First-principles data

We ran r2SCAN meta-GGA on substitutional Sr on the La site neighboring a vacant O site in rhombohedral lanthanum aluminum oxide (R-3c, no. 167) (remark: a level of Sr_La–v_O may be missing) and found that its association energy (positive = bound) for Sr_La¹⁻ + Va_O²⁺ → (Sr_La–Va_O)¹⁺ is 0.36 eV, its association energy (positive = bound) for Sr_La¹⁻ + Va_O¹⁺ → (Sr_La–Va_O)⁰ is 0.15 eV and its association energy (positive = bound) for Sr_La¹⁻ + Va_O⁰ → (Sr_La–Va_O)¹⁻ is -0.10 eV.